formula & symmetry & theory & result \\
\hline
C$_{17}$H$_{22}$N$_2$O$_2$ & #1 & r²SCAN+rVV10 & average volume of carbon atoms by Bader partitioning 9.9 Å^3; average volume of hydrogen atoms by Bader partitioning 5.7 Å^3; average volume of oxygen atoms by Bader partitioning 16.0 Å^3; average volume of nitrogen atoms by Bader partitioning 13.2 Å^3 \\
Ca$_3$Rh$_2$Zn$_3$ & #63 & r²SCAN & average volume of calcium atoms by Bader partitioning 14.9 Å^3; average volume of rhodium atoms by Bader partitioning 28.1 Å^3; average volume of zinc atoms by Bader partitioning 22.5 Å^3 \\